Compound & Symmetry & System & Method & Result \\
\hline
Ca2PtO4 & Cmmm & - & DFT (PBEsol) & Voigt–Reuss–Hill shear modulus 51.49 GPa; Young's modulus E in the Hill approximation 132.7 GPa; Poisson's ratio (Voigt–Reuss–Hill average) 0.288; longitudinal sound speed in the polycrystalline material 5.545 km s⁻¹; polycrystalline shear wave velocity 3.024 km s⁻¹ \\
tetragonal Ta$_{4}$ZrC$_{4}$ & I4/m, No. 87 & - & r2SCAN meta-GGA & theoretical density 12.57 g/cc; ⟨d$_{NN}$⟩ 2.140 angstrom; unit cell dimension a 7.170 angstrom; c-axis length 4.436 angstrom; mean bond length between the Ta site and its 5 nearest neighbours 2.215 angstrom \\
Li2HgSnS2Te2 & C2 & - & DFT (PBEsol) & calculated band-gap energy 1.02 eV \\
Ge$_{2}$Bi$_{2}$Se$_{5}$ & - & 2D form & HSE06 hybrid DFT & calculated band-gap energy 1.07 eV \\